First-principles data

Compound	Symmetry	expt.	Functional	ΔHf [eV atom⁻¹]
In₄GaTe₅ (indium gallium telluride)	#8	-	r2SCAN+rVV10	-0.43
KNaGa₂O₄ (potassium sodium gallium oxide)	#20	-	DFT-HSE06	-1.89
cadmium telluride	#58	CdTe (β, F-43m): formation enthalpy -100 kJ/mol	r2SCAN+rVV10	-0.50
TlGeCl3	P212121	-	r2SCAN+rVV10	-1.08